{"compound": "In2GaS", "space_group": "Cmcm", "system": "-2% biaxial strain in the (010) plane", "method": "DFT-r2SCAN", "atomic volume [Å³/atom]": 21.9}
{"compound": "CrNi5C2N2", "space_group": "Cm", "system": "at 6 GPa", "method": "MS-B86bl", "near-Fermi-level density of states (DOS, window half-width ≈ 0.2 eV) [states/eV per atom]": 0.534}
{"compound": "SnO", "space_group": "Pnma", "system": "on the lattice of PbO", "method": "rev-vdW-DF2", "incompressibility [GPa]": 17, "lab value": "unstrained SnO (P4/nmm): bulk modulus = 35 GPa"}
{"compound": "Ba2Ga7Sn", "space_group": "P-4m2", "method": "optPBE-vdW", "formation energy [eV atom⁻¹]": -0.45}
{"compound": "Ti2ZnGa3", "space_group": "Cmmm", "system": "-1.5% uniaxial strain along [100]", "method": "DFT-PBEsol", "atomic volume [Å³/atom]": 14.8}
{"compound": "Sc4FeAl3", "space_group": "P4/mmm", "system": "+1.6% biaxial strain in the (001) plane", "method": "DFT-PBEsol", "near-Fermi-level density of states (DOS, window half-width ≈ 0.2 eV) [states/eV per atom]": 0.390, "⟨σ∥⟩ (tension positive) [GPa]": 1.640}
{"compound": "SrPt2P2", "space_group": "I4/mmm", "method": "DFT-PBEsol", "remark": "without LO-TO splitting", "ω_max(Γ) [cm⁻¹]": 308}
{"compound": "Mo3S4Se2", "space_group": "Cm", "system": "+3% biaxial strain in the (001) plane", "method": "OFR2", "harmonic average of the effective mass of holes over crystal directions [mₑ]": 0.856}